Within r²SCAN, CAs in P63/mmc, No. 194 (NSP calculation) is found to have an enthalpy of formation of 0.64 eV/atom.
Within r²SCAN, interstitial C in CoP3 in Im-3 (remark: with the framework broken) is found to have a binding energy (BE) of one additional C atom of -3.18 eV.
Within r²SCAN, HfNi4As2 in P42/mnm, No. 136 is found to have an enthalpy of formation of -0.51 eV/atom.
Within r²SCAN, V6MnGa(210) in Pm-3, No. 200 is found to have a workfunction of 4.05 eV.
Ag2S3 in Fdd2, No. 43 was studied in r²SCAN+rVV10, where its enthalpy of formation equals 0.01 eV/atom.
Within BEEF-vdW, Hf4Co2Cd5 in P2/m, No. 10 is found to have an average volume per atom of 20.2 Å3/atom.
PbNiIO6 in P312, No. 149 was studied in HSE06 (remark: without LO-TO splitting), where its ω_max(Γ) equals 712 cm⁻¹.
Within r²SCAN, Ti3FeNi12 in P-6m2, No. 187 is found to have an enthalpy of formation of -0.36 eV/atom.
Within the study of adsorption in HSE06 (starting from r²SCAN's structures), CuAl2-type Cr2B(211) is found to have an E_ad of O using HSE06 of -1.76 eV, an E_ad of N using HSE06 of -2.15 eV and a HSE06 adsorption energy difference ΔE_N* − ΔE_O* of -0.392 eV.
Within r²SCAN, SiSe(010) in Cmc21, No. 36 is found to have an E_surf of 0.04 J/m2.
Within r²SCAN+rVV10, the (010) surface of Ge5Te4S in Imm2 (another cut) is found to have an E_surf of 0.34 J/m2.
Within HSE06 with spin-orbit coupling where it matters, averaged at 300 K, over all directions, ordered Cd0.25Zn0.75Se in P-43m, No. 215 is found to have an average effective mass of holes with the HSE06 hybrid functional of 0.72 m0.
Within HISS, Rb2Zn3O4 in C2/c, No. 15 is found to have a calculated E_g (HISS) of 3.98 eV and an offset of the lowest direct gap above the band gap calculated with HISS of 0.00 eV.
Within r²SCAN, Ni7B3(11-21) in P63mc, No. 186 (NSP calculation) is found to have an E_surf of 2.58 J/m2.
Within r²SCAN, quaternary Heusler MnCoNiSn is found to have an average volume per atom of 13.8 Å3/atom.
ScCrGe2 in Pbam, No. 55 was studied in r²SCAN+rVV10, where its highest magnetic moment on any atom equals 2.69 Bohr magnetons, its magnetisation μ_0M equals 0.00 T, its unsigned degree of spin polarisation at E_F equals 0.00 % and its FM stabilisation energy against the most favourable competing order equals -123 meV per magnetic atom.